Computed values

Calculations on a neutral Ga vacancy (8-fold site) in BaIn4Ga3 [P4/mmm] (32-atom cell) with r2SCAN+D4+SOC yield a density of states within about 0.4 eV of the Fermi level of 0.304 states/eV per atom. Calculations on neutral Nb on the Co site (NbCo) (next to 1 Co, 4 Nb and 7 Ru) in Nb3Ru5Co2Ag2 [#6] (24-atom cell) with hybrid DFT (HSE06) yield a density of states within about 0.4 eV of the Fermi level of 0.469 states/eV per atom, a spin polarisation near the Fermi level of -6.05 %, a net spin moment of the cell of 5.253 μB and a largest spin moment on one atom of 1.925 μB. Calculations on a Hf-for-Ta substitution (HfTa) in Ta3Ir [#223] (1 in 24) with hybrid DFT (HSE06) yield a density of states within about 0.4 eV of the Fermi level of 0.315 states/eV per atom. With DFT-PBEsol, we obtain for a Ta-for-Co substitution (TaCo) in B2 cobalt monosilicide (1 in 16) a density of states within about 0.4 eV of the Fermi level of 0.627 states/eV per atom, a spin polarisation near the Fermi level of -23.82 %, a net spin moment of the cell of 7.224 μB and a largest spin moment on one atom of 0.711 μB. Calculations on a Mo-for-Ta substitution (MoTa) (site 1 of 2) in ordered Ta0.375Nb0.625N [#187] (16.7% Mo) with DFT (LDA) yield a density of states within about 0.4 eV of the Fermi level of 0.237 states/eV per atom. With BEEF-vdW, we obtain for Co5PdNi6 [#65] a density of states within about 0.4 eV of the Fermi level of 1.161 states/eV per atom, a spin polarisation near the Fermi level of -73.00 % and a largest spin moment on one atom of 1.815 μB. Calculations on a neutral Ge-on-Y antisite in YGe [C2/c] (32-atom cell) with DFT (LDA) yield a density of states within about 0.4 eV of the Fermi level of 0.572 states/eV per atom. Calculations on tin ditelluride (SnTe2) [#164] with DFT-PBEsol yield a density of states within about 0.4 eV of the Fermi level of 0.574 states/eV per atom. Calculations on Sc9Ni3PtAu5 [#8] (far pair) with DFT (r2SCAN) yield a density of states within about 0.4 eV of the Fermi level of 0.672 states/eV per atom and an interaction energy of the pair (negative for attraction) of -0.116 eV. With DFT (LDA), we obtain for Tl substituting for In (site 2 of 2) in Y12In3Al [P4/mmm] (1 in 6) a density of states within about 0.4 eV of the Fermi level of 1.205 states/eV per atom. With DFT (LDA), we obtain for Bi substituting for Al in Ti3AlC [Pm-3m] (1 in 8) a density of states within about 0.4 eV of the Fermi level of 0.780 states/eV per atom. Calculations on a Sn-for-Ga substitution (SnGa) (site 1 of 4) in ordered GaP0.25Sb0.75 [#160] (1 in 16) with DFT (r2SCAN) yield a density of states within about 0.4 eV of the Fermi level of 0.142 states/eV per atom.